Simulation summary

At the HISS level, V_O+SH near the interface of amorphous SiO2 on amorphous InGaZnO4 (1.3 Å into the a-InGaZnO4 from interface 1) (remark: one site in one model; the glass itself may hold the carrier; the passivant doesn't stay bonded at the defect; includes a wider rearrangement of the stack; an unsure charge correction; the same calculation in HSE06 missed its lab check) shows a defect level (+6/+5) above E_V of a-InGaZnO4 of 0.82 eV.